Computed values

formula; space group; theory; result
Ba2CuGa7; P4mm; r2SCAN; "mean Bader basin volume (Ba) 25.7 Å³; mean Bader basin volume (Cu) 18.4 Å³; mean Bader basin volume (Ga) 21.1 Å³"
Co5Ga4Al; P4/mmm, #123; r2SCAN; "mean Bader basin volume (Co) 13.0 Å³; mean Bader basin volume (Ga) 11.4 Å³; mean Bader basin volume (Al) 5.1 Å³"
La2VPt3Ge4; P-4m2, #115; r2SCAN; "mean Bader basin volume (La) 21.2 Å³; mean Bader basin volume (V) 13.2 Å³; mean Bader basin volume (Pt) 23.7 Å³; mean Bader basin volume (Ge) 17.2 Å³"
Cu2HgSnS4; I-42m, #121; r2SCAN; "mean Bader basin volume (Cu) 14.1 Å³; mean Bader basin volume (Hg) 24.2 Å³; mean Bader basin volume (Sn) 19.1 Å³; mean Bader basin volume (S) 24.8 Å³"
Y2InSe; Cmcm, #63; r2SCAN+rVV10; "mean Bader basin volume (Y) 17.5 Å³; mean Bader basin volume (In) 34.3 Å³; mean Bader basin volume (Se) 33.6 Å³"
calcium metatantalate (CaTa2O6); P4_2/mnm, #136; r2SCAN; "mean Bader basin volume (Ca) 11.3 Å³; mean Bader basin volume (Ta) 9.2 Å³; mean Bader basin volume (O) 13.9 Å³"
Ti2Mn2Ir2GaAl; C222; r2SCAN; "mean Bader basin volume (Ti) 9.6 Å³; mean Bader basin volume (Mn) 12.7 Å³; mean Bader basin volume (Ir) 25.2 Å³; mean Bader basin volume (Ga) 13.5 Å³; mean Bader basin volume (Al) 6.9 Å³"
Sc3Rh2Si3; Cmcm, #63; r2SCAN; "mean Bader basin volume (Sc) 11.2 Å³; mean Bader basin volume (Rh) 21.5 Å³; mean Bader basin volume (Si) 18.9 Å³"